Relaxed structures from a DFT study of these cases, among others:
- the reaction 1/2 Cl2(g) → Cl(surface) on initially bare GaAs(110), after adsorbing 1.5 Cl per nm²
- the reaction Cl(g) → Cl(surface) on initially bare GaAs(110), after adsorbing 1.5 Cl per nm²
- the reaction HCl(g) → Cl(surface) + 1/2 H2(g) on initially bare GaAs(110), after adsorbing 1.5 Cl per nm²
- the removal of one surface atom as GaCl(g) on initially bare GaAs(110), after adsorbing 1.5 Cl per nm²
- the removal of one surface atom as Ga(g) on bare GaAs(110)
- the reaction 1/2 Cl2(g) → Cl(surface) on initially bare GaAs(110), after adsorbing 3.0 Cl per nm²
- the reaction Cl(g) → Cl(surface) on initially bare GaAs(110), after adsorbing 3.0 Cl per nm²
- the reaction HCl(g) → Cl(surface) + 1/2 H2(g) on initially bare GaAs(110), after adsorbing 3.0 Cl per nm²

They can include metastable forms and reference structures, such as a clean host or a free molecule. Learned potentials proposed many of the starting structures, and made any amorphous part.

The surface at one coverage (As30Cl2Ga30), relaxed in r2SCAN+rVV10 with the first 24 atoms held:
62
Lattice="11.9803 0 0 0 11.2952 0 0 0 28" pbc="T T F"
As 1.997 1.584 2
As 5.99 1.583 2.001
As 9.984 1.584 2
As 1.997 7.231 2
As 5.99 7.231 2
As 9.984 7.231 2
Ga 0 0.397 2.671
Ga 3.993 0.396 2.671
Ga 7.987 0.396 2.671
Ga 0 6.044 2.671
Ga 3.993 6.044 2.671
Ga 7.987 6.044 2.671
Ga 1.996 2.787 4.159
Ga 5.99 2.787 4.159
Ga 9.984 2.787 4.159
As 0 4.211 4.239
As 3.993 4.21 4.239
As 7.987 4.21 4.239
Ga 1.997 8.434 4.158
Ga 5.99 8.434 4.159
Ga 9.984 8.434 4.158
As 0 9.858 4.238
As 3.993 9.858 4.238
As 7.987 9.858 4.238
Ga 0.003 0.013 6.23
Ga 7.98 0.011 6.234
As 2.006 1.435 6.228
As 5.984 1.442 6.236
As 9.982 1.446 6.245
Ga 0.015 5.642 6.226
Ga 4.001 5.632 6.246
Ga 7.963 5.627 6.249
As 9.976 7.04 6.179
As 2.005 7.071 6.232
As 5.989 7.076 6.229
Ga 3.996 11.29 6.234
Ga 9.971 8.506 8.123
As 0.005 4.184 8.209
As 4.003 9.843 8.217
As 0.009 9.86 8.216
As 7.962 9.87 8.23
Ga 2.019 2.77 8.309
Ga 6.014 2.786 8.322
Ga 9.944 2.788 8.342
As 4.006 4.219 8.258
As 7.983 4.258 8.261
Ga 2.001 8.434 8.292
Ga 5.992 8.396 8.315
Ga 3.999 0.382 9.784
Ga 7.992 0.398 9.825
Ga 11.964 0.386 9.8
Ga 0.195 5.976 9.79
Ga 4.017 6.061 9.835
As 9.948 6.966 10.044
Ga 7.747 5.689 10.247
As 1.996 1.56 10.458
As 5.98 1.573 10.477
As 9.991 1.584 10.491
As 2.036 7.285 10.508
As 5.958 7.299 10.503
Cl 10.125 8.466 11.651
Cl 8.004 4.471 12.035

The surface at one coverage (As30Cl4Ga30), relaxed in r2SCAN+rVV10 with the first 24 atoms held:
64
Lattice="11.9803 0 0 0 11.2952 0 0 0 28" pbc="T T F"
As 1.997 1.584 2
As 5.99 1.583 2.001
As 9.984 1.584 2
As 1.997 7.231 2
As 5.99 7.231 2
As 9.984 7.231 2
Ga 0 0.397 2.671
Ga 3.993 0.396 2.671
Ga 7.987 0.396 2.671
Ga 0 6.044 2.671
Ga 3.993 6.044 2.671
Ga 7.987 6.044 2.671
Ga 1.996 2.787 4.159
Ga 5.99 2.787 4.159
Ga 9.984 2.787 4.159
As 0 4.211 4.239
As 3.993 4.21 4.239
As 7.987 4.21 4.239
Ga 1.997 8.434 4.158
Ga 5.99 8.434 4.159
Ga 9.984 8.434 4.158
As 0 9.858 4.238
As 3.993 9.858 4.238
As 7.987 9.858 4.238
As 9.998 6.948 6.141
As 5.968 6.953 6.141
Ga 0.037 0.066 6.205
Ga 3.959 0.056 6.21
Ga 7.985 0.082 6.24
As 5.977 1.481 6.243
As 9.996 1.486 6.246
As 2.002 7.031 6.204
As 1.999 1.506 6.281
Ga 0.054 5.566 6.284
Ga 3.943 5.552 6.291
Ga 7.979 5.576 6.276
Ga 5.997 8.448 8.011
Ga 9.976 8.485 7.974
As 0.003 9.835 8.048
As 4.008 9.832 8.066
As 7.98 9.859 8.133
Ga 5.944 2.956 8.224
Ga 9.987 2.96 8.23
Ga 2.007 8.424 8.21
As 0.099 4.208 8.395
As 3.904 4.255 8.389
As 7.971 4.356 8.43
Ga 2.051 2.533 8.586
Ga 0.156 6.151 9.89
Cl 5.871 1.437 9.99
Cl 10.117 1.452 9.996
As 5.897 7.379 10.196
As 10.043 7.401 10.171
Ga 4.091 10.924 10.23
Ga 11.922 10.919 10.212
Ga 3.866 5.874 10.297
Ga 7.963 6.012 10.377
As 2.029 7.466 10.484
Ga 7.99 10.01 10.592
As 2.009 1.081 10.677
As 5.774 9.437 11.629
As 10.233 9.444 11.607
Cl 3.993 4.568 12.033
Cl 8.123 4.786 12.148

The surface at one coverage (As30Cl4Ga30), relaxed in r2SCAN+rVV10 with the first 24 atoms held:
64
Lattice="11.9803 0 0 0 11.2952 0 0 0 28" pbc="T T F"
As 1.997 1.584 2
As 5.99 1.583 2.001
As 9.984 1.584 2
As 1.997 7.231 2
As 5.99 7.231 2
As 9.984 7.231 2
Ga 0 0.397 2.671
Ga 3.993 0.396 2.671
Ga 7.987 0.396 2.671
Ga 0 6.044 2.671
Ga 3.993 6.044 2.671
Ga 7.987 6.044 2.671
Ga 1.996 2.787 4.159
Ga 5.99 2.787 4.159
Ga 9.984 2.787 4.159
As 0 4.211 4.239
As 3.993 4.21 4.239
As 7.987 4.21 4.239
Ga 1.997 8.434 4.158
Ga 5.99 8.434 4.159
Ga 9.984 8.434 4.158
As 0 9.858 4.238
As 3.993 9.858 4.238
As 7.987 9.858 4.238
Ga 7.968 0.036 6.213
As 2.008 1.365 6.164
As 5.972 1.444 6.235
Ga 4.016 5.634 6.242
Ga 7.963 5.633 6.246
As 9.976 7.045 6.203
As 2.017 7.072 6.217
As 5.992 7.087 6.231
Ga 11.956 11.283 6.236
As 9.984 1.458 6.256
Ga 0.027 5.658 6.262
Ga 4.007 11.248 6.252
Ga 2.074 2.786 8.12
Ga 9.879 8.578 8.089
As 0.096 4.202 8.239
As 4.034 4.247 8.234
As 11.97 9.815 8.229
As 7.882 9.915 8.205
Ga 6.025 2.824 8.293
Ga 10.02 2.828 8.342
As 8.023 4.264 8.251
Ga 1.942 8.3 8.347
Ga 5.947 8.368 8.346
As 3.936 9.798 8.252
Ga 4.158 0.354 9.775
Ga 8.006 0.431 9.8
Ga 11.856 0.356 9.771
Cl 9.663 7.333 10.016
Ga 4.018 5.872 10.086
As 2.01 1.446 10.209
Ga 7.741 5.747 10.177
As 1.946 7.073 10.448
As 6.035 1.641 10.492
As 9.986 1.624 10.522
As 0.273 5.272 10.453
As 5.945 7.286 10.514
Ga 1.667 3.535 11.535
Cl 3.848 4.316 11.893
Cl 8.397 4.665 11.935
Cl 0.961 2.999 13.5

The surface at one coverage (As30Cl6Ga30), relaxed in r2SCAN+rVV10 with the first 24 atoms held:
66
Lattice="11.9803 0 0 0 11.2952 0 0 0 28" pbc="T T F"
As 1.997 1.584 2
As 5.99 1.583 2.001
As 9.984 1.584 2
As 1.997 7.231 2
As 5.99 7.231 2
As 9.984 7.231 2
Ga 0 0.397 2.671
Ga 3.993 0.396 2.671
Ga 7.987 0.396 2.671
Ga 0 6.044 2.671
Ga 3.993 6.044 2.671
Ga 7.987 6.044 2.671
Ga 1.996 2.787 4.159
Ga 5.99 2.787 4.159
Ga 9.984 2.787 4.159
As 0 4.211 4.239
As 3.993 4.21 4.239
As 7.987 4.21 4.239
Ga 1.997 8.434 4.158
Ga 5.99 8.434 4.159
Ga 9.984 8.434 4.158
As 0 9.858 4.238
As 3.993 9.858 4.238
As 7.987 9.858 4.238
As 1.997 1.311 6.124
As 5.99 1.311 6.125
As 9.984 1.311 6.124
Ga 0 5.723 6.239
Ga 3.993 5.722 6.239
Ga 7.987 5.722 6.239
As 1.997 7.137 6.251
As 5.99 7.137 6.251
As 9.983 7.137 6.251
Ga 0 11.21 6.28
Ga 3.993 11.21 6.28
Ga 7.987 11.21 6.28
Ga 1.996 2.779 8.007
Ga 5.99 2.779 8.008
Ga 9.983 2.779 8.007
As 0 4.171 8.109
As 3.993 4.171 8.109
As 7.987 4.171 8.109
Ga 1.997 8.509 8.31
Ga 5.99 8.509 8.311
Ga 9.983 8.509 8.311
As 0 9.942 8.384
As 3.993 9.942 8.384
As 7.987 9.942 8.384
Cl 1.997 7.047 9.991
Cl 5.99 7.047 9.991
Cl 9.984 7.047 9.991
As 1.996 1.618 10.16
As 5.99 1.618 10.16
As 9.983 1.618 10.16
Ga 0 0.18 10.359
Ga 3.993 0.181 10.359
Ga 7.987 0.18 10.359
Ga 0 4.357 10.531
Ga 3.994 4.357 10.531
Ga 7.987 4.357 10.531
As 1.997 3.532 11.74
As 5.99 3.532 11.74
As 9.984 3.532 11.74
Cl 0 10.289 12.148
Cl 3.994 10.29 12.148
Cl 7.987 10.29 12.148

The surface at one coverage (As30Cl8Ga30), relaxed in r2SCAN+rVV10 with the first 24 atoms held:
68
Lattice="11.9803 0 0 0 11.2952 0 0 0 28" pbc="T T F"
As 1.997 1.584 2
As 5.99 1.583 2.001
As 9.984 1.584 2
As 1.997 7.231 2
As 5.99 7.231 2
As 9.984 7.231 2
Ga 0 0.397 2.671
Ga 3.993 0.396 2.671
Ga 7.987 0.396 2.671
Ga 0 6.044 2.671
Ga 3.993 6.044 2.671
Ga 7.987 6.044 2.671
Ga 1.996 2.787 4.159
Ga 5.99 2.787 4.159
Ga 9.984 2.787 4.159
As 0 4.211 4.239
As 3.993 4.21 4.239
As 7.987 4.21 4.239
Ga 1.997 8.434 4.158
Ga 5.99 8.434 4.159
Ga 9.984 8.434 4.158
As 0 9.858 4.238
As 3.993 9.858 4.238
As 7.987 9.858 4.238
As 2.029 1.358 6.145
As 2.029 7.006 6.145
Ga 7.947 0.017 6.231
As 5.975 1.443 6.235
As 9.98 1.429 6.223
Ga 7.948 5.665 6.231
As 5.975 7.091 6.235
As 9.98 7.077 6.223
Ga 0.002 0.007 6.263
Ga 4.035 5.588 6.264
Ga 0.002 5.655 6.264
Ga 4.035 11.236 6.264
Ga 2.008 2.708 8.134
Ga 9.919 2.961 8.134
Ga 2.008 8.356 8.134
Ga 9.919 8.608 8.134
As 7.914 4.289 8.221
As 7.914 9.937 8.221
As 0.071 4.198 8.266
As 3.996 4.177 8.255
As 0.071 9.846 8.266
As 3.996 9.825 8.255
Ga 5.989 2.719 8.354
Ga 5.989 8.367 8.354
Cl 9.736 1.645 9.998
Cl 9.735 7.293 9.998
Ga 4.169 0.128 10.118
Ga 4.169 5.776 10.118
Ga 7.816 0.096 10.187
As 2.03 1.341 10.165
Ga 7.816 5.744 10.187
As 2.03 6.989 10.164
As 6.01 1.627 10.548
As 0.276 5.258 10.494
As 6.01 7.275 10.548
As 0.276 10.906 10.494
Ga 1.631 3.419 11.527
Ga 1.631 9.067 11.527
Cl 3.797 4.296 11.92
Cl 8.565 4.632 11.877
Cl 3.798 9.944 11.92
Cl 8.564 10.279 11.877
Cl 0.872 2.93 13.47
Cl 0.872 8.578 13.47

The surface at one coverage (As30Cl12Ga30), relaxed in r2SCAN+rVV10 with the first 24 atoms held:
72
Lattice="11.9803 0 0 0 11.2952 0 0 0 28" pbc="T T F"
As 1.997 1.584 2
As 5.99 1.583 2.001
As 9.984 1.584 2
As 1.997 7.231 2
As 5.99 7.231 2
As 9.984 7.231 2
Ga 0 0.397 2.671
Ga 3.993 0.396 2.671
Ga 7.987 0.396 2.671
Ga 0 6.044 2.671
Ga 3.993 6.044 2.671
Ga 7.987 6.044 2.671
Ga 1.996 2.787 4.159
Ga 5.99 2.787 4.159
Ga 9.984 2.787 4.159
As 0 4.211 4.239
As 3.993 4.21 4.239
As 7.987 4.21 4.239
Ga 1.997 8.434 4.158
Ga 5.99 8.434 4.159
Ga 9.984 8.434 4.158
As 0 9.858 4.238
As 3.993 9.858 4.238
As 7.987 9.858 4.238
Ga 3.999 0.033 6.207
Ga 7.979 0.032 6.214
As 1.961 1.38 6.202
As 10.013 1.391 6.202
As 5.988 1.454 6.224
Ga 3.986 5.653 6.236
Ga 7.995 5.658 6.232
As 1.963 7.026 6.194
As 10.023 7.022 6.189
As 5.993 7.061 6.196
Ga 0.006 5.494 6.371
Ga 11.975 11.166 6.363
Ga 1.876 8.595 8.048
Ga 1.878 2.898 8.104
Ga 10.089 2.949 8.077
Ga 5.994 8.518 8.143
Ga 10.097 8.58 8.05
As 3.97 4.2 8.198
As 7.989 4.231 8.203
As 3.978 9.884 8.161
As 8.013 9.897 8.183
Ga 5.999 2.786 8.294
As 0.006 4.361 8.57
As 11.974 10.017 8.555
Cl 9.828 7.102 9.933
Ga 4.259 0.167 9.968
Ga 7.856 0.204 10.009
Cl 2.263 1.385 10.026
Cl 9.809 1.48 9.993
Ga 3.967 5.756 10.039
Cl 2.137 7.151 9.984
Ga 7.942 5.697 10.128
As 5.958 7.153 10.178
As 6.023 1.703 10.48
Cl 4.028 10.031 11.864
Cl 3.667 4.706 12.009
Cl 8.294 4.782 12.037
As 7.898 10.042 12.046
Cl 0.194 3.657 12.059
Ga 5.904 8.616 12.133
As 10.819 10.867 12.837
As 9.687 8.688 12.994
Ga 1.53 4.84 13.251
Cl 1.099 6.934 13.322
Cl 5.569 7.69 14.02
As 8.785 10.617 14.226
Cl 0.336 10.551 14.406
Cl 2.245 3.919 15.027

The surface at one coverage (As30Cl12Ga30), relaxed in r2SCAN+rVV10 with the first 24 atoms held:
72
Lattice="11.9803 0 0 0 11.2952 0 0 0 28" pbc="T T F"
As 1.997 1.584 2
As 5.99 1.583 2.001
As 9.984 1.584 2
As 1.997 7.231 2
As 5.99 7.231 2
As 9.984 7.231 2
Ga 0 0.397 2.671
Ga 3.993 0.396 2.671
Ga 7.987 0.396 2.671
Ga 0 6.044 2.671
Ga 3.993 6.044 2.671
Ga 7.987 6.044 2.671
Ga 1.996 2.787 4.159
Ga 5.99 2.787 4.159
Ga 9.984 2.787 4.159
As 0 4.211 4.239
As 3.993 4.21 4.239
As 7.987 4.21 4.239
Ga 1.997 8.434 4.158
Ga 5.99 8.434 4.159
Ga 9.984 8.434 4.158
As 0 9.858 4.238
As 3.993 9.858 4.238
As 7.987 9.858 4.238
Ga 7.986 0.044 6.219
Ga 3.993 0.052 6.201
As 1.956 1.389 6.201
As 10.014 1.398 6.205
Ga 8.005 5.65 6.243
Ga 3.983 5.653 6.227
As 1.952 7.008 6.184
As 5.993 7.046 6.179
As 10.033 7.008 6.181
As 5.993 1.47 6.253
Ga -0.001 5.471 6.376
Ga 11.972 11.169 6.356
Ga 1.855 8.581 8.025
Ga 10.101 8.577 8.026
Ga 1.872 2.899 8.109
Ga 10.097 2.887 8.136
Ga 5.991 8.512 8.107
As 3.958 9.863 8.109
As 8.016 9.867 8.139
As 3.948 4.232 8.216
Ga 6.015 2.919 8.26
As 8.046 4.269 8.266
As 11.972 10.022 8.531
As 11.978 4.348 8.587
Ga 4.11 0.045 9.993
Cl 9.782 1.404 10.009
Ga 3.962 5.817 10.039
Cl 2.107 7.173 9.976
Cl 9.829 7.241 9.967
Cl 2.251 1.417 10.064
Ga 7.956 5.831 10.13
As 5.941 7.206 10.147
As 6.076 1.43 10.239
Ga 7.941 11.155 10.187
Cl 3.968 10.034 11.838
Cl 3.657 4.721 11.963
Cl 0.148 3.777 12.095
Cl 8.318 5.191 12.145
Ga 6.084 8.686 12.096
As 8.098 10.009 12.305
As 5.954 2.137 12.588
As 8.325 2.126 13.267
Ga 1.542 4.871 13.306
Cl 1.244 6.972 13.425
As 6.914 0.222 13.836
Cl 5.426 7.705 13.879
Cl 2.338 3.822 14.972
Cl 7.945 3.32 15.07

The surface at one coverage (As30Cl16Ga30), relaxed in r2SCAN+rVV10 with the first 24 atoms held:
76
Lattice="11.9803 0 0 0 11.2952 0 0 0 28" pbc="T T F"
As 1.997 1.584 2
As 5.99 1.583 2.001
As 9.984 1.584 2
As 1.997 7.231 2
As 5.99 7.231 2
As 9.984 7.231 2
Ga 0 0.397 2.671
Ga 3.993 0.396 2.671
Ga 7.987 0.396 2.671
Ga 0 6.044 2.671
Ga 3.993 6.044 2.671
Ga 7.987 6.044 2.671
Ga 1.996 2.787 4.159
Ga 5.99 2.787 4.159
Ga 9.984 2.787 4.159
As 0 4.211 4.239
As 3.993 4.21 4.239
As 7.987 4.21 4.239
Ga 1.997 8.434 4.158
Ga 5.99 8.434 4.159
Ga 9.984 8.434 4.158
As 0 9.858 4.238
As 3.993 9.858 4.238
As 7.987 9.858 4.238
As 2.032 1.341 6.133
Ga 11.971 0.003 6.21
As 9.958 1.383 6.201
Ga 3.952 5.702 6.19
Ga 8.02 5.681 6.217
As 1.943 7.065 6.186
As 5.99 7.07 6.233
As 10.03 7.053 6.189
As 5.992 1.437 6.265
Ga 11.961 5.518 6.34
Ga 4.032 11.218 6.32
Ga 7.97 11.249 6.318
Ga 1.833 2.853 7.983
Ga 2.167 8.67 8.009
Ga 10.055 2.865 8.133
As 3.866 4.258 8.136
Ga 5.795 8.632 8.103
Ga 5.941 2.967 8.208
As 8.042 4.261 8.186
As 0.035 9.873 8.177
Ga 10.101 8.333 8.278
As 8.06 9.703 8.324
As 0.002 4.296 8.462
As 3.997 10.158 8.509
Cl 1.883 1.426 9.937
As 10.484 6.55 9.919
Cl 1.834 7.207 9.883
Ga 3.571 5.687 10.038
As 8.107 5.902 10.011
Ga 0.001 0.085 10.063
As 9.88 1.331 10.139
Cl 5.784 2.081 10.189
Cl 5.191 7.295 10.165
As 8.036 10.994 10.44
Ga 8.506 4.376 11.863
Cl 3.206 4.804 11.939
Ga 9.052 9.35 12.04
Cl 0.266 10.342 11.971
Cl 11.764 3.429 12.059
As 10.771 7.609 12.132
As 9.846 2.359 12.42
Cl 7.005 8.504 12.942
Cl 6.998 1.201 13.126
Cl 6.545 4.585 13.06
Cl 9.638 5.977 13.307
Cl 9.452 10.333 14.195
Ga 6.767 2.808 14.59
Ga 7.651 9.2 15.064
Cl 8.662 3.238 15.508
Cl 4.981 2.83 15.715
Cl 6.208 10.481 15.914
Cl 8.337 7.528 16.163

The surface at one coverage (As30Cl16Ga30), relaxed in r2SCAN+rVV10 with the first 24 atoms held:
76
Lattice="11.9803 0 0 0 11.2952 0 0 0 28" pbc="T T F"
As 1.997 1.584 2
As 5.99 1.583 2.001
As 9.984 1.584 2
As 1.997 7.231 2
As 5.99 7.231 2
As 9.984 7.231 2
Ga 0 0.397 2.671
Ga 3.993 0.396 2.671
Ga 7.987 0.396 2.671
Ga 0 6.044 2.671
Ga 3.993 6.044 2.671
Ga 7.987 6.044 2.671
Ga 1.996 2.787 4.159
Ga 5.99 2.787 4.159
Ga 9.984 2.787 4.159
As 0 4.211 4.239
As 3.993 4.21 4.239
As 7.987 4.21 4.239
Ga 1.997 8.434 4.158
Ga 5.99 8.434 4.159
Ga 9.984 8.434 4.158
As 0 9.858 4.238
As 3.993 9.858 4.238
As 7.987 9.858 4.238
Ga 3.993 0.028 6.21
Ga 7.988 0.031 6.22
As 1.963 1.388 6.203
As 5.987 1.446 6.218
As 10.019 1.388 6.204
Ga 3.982 5.661 6.231
Ga 7.994 5.664 6.221
As 1.956 7.025 6.204
As 10.023 7.024 6.194
As 5.991 7.066 6.197
Ga 11.978 5.489 6.373
Ga 0.002 11.165 6.36
Ga 1.872 2.904 8.11
Ga 10.081 2.928 8.093
Ga 6.012 8.53 8.143
Ga 1.889 8.579 8.074
Ga 10.1 8.569 8.067
As 3.962 4.218 8.198
As 7.992 4.236 8.177
As 3.983 9.881 8.166
As 8.028 9.902 8.196
Ga 5.993 2.813 8.258
As 11.972 4.356 8.569
As 0.003 10.01 8.554
Ga 4.232 0.181 9.968
Ga 7.83 0.203 10.022
Cl 2.233 1.391 9.986
Cl 9.8 1.452 10.009
Ga 4.024 5.775 10.039
Cl 9.783 7.123 9.998
Ga 7.928 5.671 10.122
Cl 2.159 7.13 10.052
As 6 7.187 10.186
As 6 1.725 10.433
Cl 3.998 10.065 11.839
Cl 8.22 4.498 11.899
Cl 0.523 3.849 11.997
Cl 4.058 4.733 12.039
As 11.354 9.373 12.093
Ga 5.905 8.643 12.154
As 7.724 10.315 12.241
Cl 0.034 0.081 12.656
Ga 2.216 3.752 13.305
Cl 0.603 8.141 13.41
Cl 8.951 7.322 13.514
Cl 3.11 1.819 13.584
As 6.82 0.851 13.689
As 9.471 9.432 13.755
Cl 8.825 1.665 14.03
Cl 5.295 7.689 13.955
Cl 2.162 5.048 14.988
Cl 6.586 10.921 15.479

The surface at one coverage (As30Cl16Ga30), relaxed in r2SCAN+rVV10 with the first 24 atoms held:
76
Lattice="11.9803 0 0 0 11.2952 0 0 0 28" pbc="T T F"
As 1.997 1.584 2
As 5.99 1.583 2.001
As 9.984 1.584 2
As 1.997 7.231 2
As 5.99 7.231 2
As 9.984 7.231 2
Ga 0 0.397 2.671
Ga 3.993 0.396 2.671
Ga 7.987 0.396 2.671
Ga 0 6.044 2.671
Ga 3.993 6.044 2.671
Ga 7.987 6.044 2.671
Ga 1.996 2.787 4.159
Ga 5.99 2.787 4.159
Ga 9.984 2.787 4.159
As 0 4.211 4.239
As 3.993 4.21 4.239
As 7.987 4.21 4.239
Ga 1.997 8.434 4.158
Ga 5.99 8.434 4.159
Ga 9.984 8.434 4.158
As 0 9.858 4.238
As 3.993 9.858 4.238
As 7.987 9.858 4.238
As 5.976 1.324 6.122
As 5.994 7.072 6.136
As 9.95 1.412 6.235
Ga 4.035 5.658 6.189
As 1.974 7 6.159
As 9.998 7.042 6.217
Ga 3.961 11.261 6.242
Ga 0.024 0.081 6.287
As 2.043 1.51 6.272
Ga 7.964 5.65 6.259
Ga 7.97 11.213 6.306
Ga 11.972 5.525 6.362
Ga 5.995 2.735 8.044
Ga 1.989 3.19 8.132
Ga 1.963 8.409 8.12
Ga 9.969 8.553 8.136
Ga 10.109 2.929 8.165
As 7.955 4.158 8.196
As 3.968 9.787 8.189
As 4.201 4.406 8.256
Ga 5.78 8.059 8.349
As 7.774 9.665 8.295
As 0.034 9.886 8.3
As 11.962 4.451 8.555
Cl 9.648 1.508 9.871
As 5.113 6.134 9.893
Cl 1.956 7.153 9.937
Cl 2.321 1.812 9.979
Cl 10.255 7.262 10.045
As 5.941 1.349 10.098
Ga 3.922 11.267 10.114
As 7.396 5.275 10.319
As 7.615 10.868 10.487
As 0.029 10.78 10.648
Cl 6 9.46 11.297
Ga 6.454 3.329 11.543
Ga 10.966 8.804 11.662
As 2.242 10.404 11.71
Cl 10.48 4.404 11.991
Cl 4.531 3.714 12.438
Cl 9.197 8.996 12.851
Cl 0.293 7.375 12.952
Ga 2.344 8.394 13.029
Cl 7.846 2.343 13.092
Cl 3.897 6.995 13.277
Ga 9.148 4.232 13.687
Cl 7.596 5.736 13.686
Ga 1.625 0.25 13.811
Cl 11.457 0.426 13.764
Cl 2.776 1.759 14.729
Cl 2.086 9.555 15.022
Cl 10.056 3.742 15.537

The surface at one coverage (As30Cl18Ga30), relaxed in r2SCAN+rVV10 with the first 24 atoms held:
78
Lattice="11.9803 0 0 0 11.2952 0 0 0 28" pbc="T T F"
As 1.997 1.584 2
As 5.99 1.583 2.001
As 9.984 1.584 2
As 1.997 7.231 2
As 5.99 7.231 2
As 9.984 7.231 2
Ga 0 0.397 2.671
Ga 3.993 0.396 2.671
Ga 7.987 0.396 2.671
Ga 0 6.044 2.671
Ga 3.993 6.044 2.671
Ga 7.987 6.044 2.671
Ga 1.996 2.787 4.159
Ga 5.99 2.787 4.159
Ga 9.984 2.787 4.159
As 0 4.211 4.239
As 3.993 4.21 4.239
As 7.987 4.21 4.239
Ga 1.997 8.434 4.158
Ga 5.99 8.434 4.159
Ga 9.984 8.434 4.158
As 0 9.858 4.238
As 3.993 9.858 4.238
As 7.987 9.858 4.238
As 5.954 1.366 6.123
As 6.013 7.011 6.147
Ga 7.995 0.04 6.199
As 1.933 1.421 6.214
As 9.982 1.493 6.231
Ga 0.019 5.661 6.187
As 9.989 7.043 6.238
Ga 4.04 5.552 6.32
Ga 7.997 5.601 6.252
As 2.035 7.063 6.273
Ga 3.941 11.287 6.268
Ga 11.887 11.258 6.295
Ga 5.93 8.358 8.131
Ga 2.039 2.871 8.199
Ga 10.058 2.955 8.237
As 7.948 4.151 8.185
Ga 1.704 8.661 8.153
Ga 6.193 2.408 8.296
As 4.22 3.992 8.272
As 0.089 4.41 8.254
As 3.944 9.813 8.258
As 7.695 10.145 8.331
Ga 10.501 7.75 8.51
As 11.915 10.329 8.555
As 9.724 9.657 9.68
As 6.774 0.553 9.888
Cl 1.795 1.636 9.945
Cl 10.001 1.726 10.026
As 3.766 5.628 10.017
As 11.644 6.108 10.068
As 5.794 6.98 10.147
Ga 7.445 5.176 10.315
Cl 1.472 7.728 10.284
As 4.518 10.977 10.363
Cl 6.487 3.442 11.367
Cl 9.274 5.589 11.432
Ga 5.269 8.972 11.6
Ga 4.269 4.745 12.269
Cl 7.527 8.941 12.263
Cl 1.083 10.908 12.336
Cl 11.8 3.198 12.503
Cl 3.459 2.682 12.837
Cl 10.882 8.152 12.87
Cl 9.735 0.211 13.217
Cl 2.186 5.692 13.249
Cl 4.005 8.647 13.286
Cl 6.207 0.577 13.585
Ga 1.492 3.606 13.743
Cl 5.626 5.591 13.689
Ga 11.612 10.035 13.651
Ga 7.838 10.532 13.929
Cl 8.087 9.494 15.739
Cl 11.949 10.167 15.73
Cl 1.487 3.128 15.79

The surface at one coverage (As30Cl18Ga30), relaxed in r2SCAN+rVV10 with the first 24 atoms held:
78
Lattice="11.9803 0 0 0 11.2952 0 0 0 28" pbc="T T F"
As 1.997 1.584 2
As 5.99 1.583 2.001
As 9.984 1.584 2
As 1.997 7.231 2
As 5.99 7.231 2
As 9.984 7.231 2
Ga 0 0.397 2.671
Ga 3.993 0.396 2.671
Ga 7.987 0.396 2.671
Ga 0 6.044 2.671
Ga 3.993 6.044 2.671
Ga 7.987 6.044 2.671
Ga 1.996 2.787 4.159
Ga 5.99 2.787 4.159
Ga 9.984 2.787 4.159
As 0 4.211 4.239
As 3.993 4.21 4.239
As 7.987 4.21 4.239
Ga 1.997 8.434 4.158
Ga 5.99 8.434 4.159
Ga 9.984 8.434 4.158
As 0 9.858 4.238
As 3.993 9.858 4.238
As 7.987 9.858 4.238
As 1.977 6.877 6.022
As 5.958 1.331 6.148
As 9.954 1.403 6.219
Ga 4.078 5.648 6.173
Ga 7.989 5.672 6.231
As 6.012 7.096 6.152
As 10.001 7.073 6.245
Ga 0.042 0.094 6.25
Ga 11.941 5.508 6.347
Ga 7.96 11.227 6.297
Ga 3.917 11.285 6.298
As 2.034 1.565 6.368
Ga 1.95 8.26 7.919
Ga 6.027 2.775 8.053
Ga 10.159 2.907 8.14
As 8.007 4.168 8.135
As 0.077 9.801 8.126
Ga 9.935 8.59 8.192
As 3.868 9.706 8.236
Ga 2.008 3.264 8.307
As 4.242 4.447 8.267
As 7.755 9.74 8.31
Ga 5.765 8.101 8.363
As 11.925 4.498 8.556
Cl 1.891 6.961 9.72
Cl 9.907 1.534 9.892
As 5.19 6.163 9.885
As 6.079 1.549 10.178
As 7.536 5.429 10.173
Cl 10.193 7.577 10.237
As 0.682 10.694 10.312
Cl 2.31 2.433 10.51
As 3.08 9.956 10.53
As 7.7 10.971 10.505
Ga 3.937 0.815 11.152
Cl 6.257 9.482 11.361
Ga 7.015 3.427 11.504
Ga 11.853 8.798 11.636
Cl 4.988 4.04 12.646
Cl 0.168 6.717 12.61
Cl 10.119 9.592 12.987
Cl 8.308 2.82 13.095
Cl 11.643 1.54 13.238
Cl 3.996 0.951 13.298
Cl 3.638 7.199 13.302
Cl 7.167 6.735 13.382
Cl 1.421 9.792 13.517
Ga 5.361 5.796 14.005
Cl 1.864 4.19 14.123
Ga 11.605 10.952 14.208
Ga 1.75 6.294 14.284
Cl 4.958 5.338 16.02
Cl 1.25 7.305 16.055
Cl 11.152 10.714 16.248

A gas (Cl2Ga, net moment 1 μB), relaxed in r2SCAN+rVV10:
3
Cl2Ga
Ga -0.005 -0.228 -0.696
Cl 1.85 0.12 0.332
Cl -1.844 0.108 0.364
